Computed values

Compound & Space group & Case & Functional & Lowest optical phonon at the zone centre (negative if imaginary) [cm⁻¹] \\
\hline
MgGeO3 & Pbca & -2.25% biaxial strain in the (001) plane, other dimensions held & DFT-PBEsol & 51.48 \\
PtFr₂F₅ & P4/mmm & - & PET-MAD-S 1.6 (machine-learned potential) & 42.46 \\
Fe5Zn4Si & P4/mmm & - & DFT-PBEsol & 72.33 \\
PbCaBa & P4/nmm & - & PET-OMat-S (machine-learned potential) & 48.35 \\
Pd₂Co₅Fe₃ & P3m1 & - & EAM (force field) & 32.94 \\
AlZn₂Y & P6₃/mmc & - & DFT-PBEsol & 92.65 \\
SnHg₃S₄ & Pm3̄m & - & PET-MAD-S 1.6 (machine-learned potential) & -36.50 \\
Bi₂Ga₄SeS & I4̄m2 & - & SevenNet-0 (machine-learned potential) & -132.7 \\
Li3MgAl4 & P-4m2 & - & PET-OMAD-S (machine-learned potential) & 162.8 \\
Ti5Ru4Al & P4/mmm & - & MACE-MPA-0 (machine-learned potential) & 65.50 \\
TaSn2S6 & C2/m & - & rVV10 & 16.87 \\
C20H8N2S4 & P21 & at 3 GPa & rVV10 & 16.55 \\